DFT results

Calculations on the recoil ejection of SiF from the surface of Cl-terminated Si(111) (initially one Cl per surface Si) with 2.6 Cl atoms per nm² replaced by F (individual trajectory after a 7.731 eV surface-normal kick toward the vacuum on SiF as a whole, linked to the slab by 3 Si–Si bonds, its Si located 2.06 Å below the uppermost atom, 1.15 nm² cell at 0 K) with r2SCAN molecular dynamics yield an attractive force drawing SiF back to the surface after 109.73 fs of 0.41 eV/Å and an attractive force drawing SiF back to the surface after 135.88 fs of 0.21 eV/Å.